## Gd2S3-type Y2O3 [#62]
r2SCAN results
maximum distance from O to its first-shell neighbors: 2.669 Å

## BiNbO4 [C2/c], +0.75% biaxial strain in the (010) plane
HSE06 results
maximum distance from O to its first-shell neighbors: 1.919 Å
εzz (z normal to the (010) plane): -0.658 %